Computed values

compound	case	functional	remark	¹¹⁹Sn isotropic hyperfine parameter [MHz]	anisotropic part (A∥ − a)/2 of the ¹¹⁹Sn hyperfine interaction [MHz]
rutile SnO2	Mn-on-Sn substitution, charge -1, spin 2, about C2h symmetry, nucleus: Sn with 6 O at 2.06 to 2.10 Å, 3.66 Å from the atom with the most spin, mean of 2 alike	DD-PBE0 on HSE06 geometries	the isotropic part lacks core polarization	-19.2	-0.79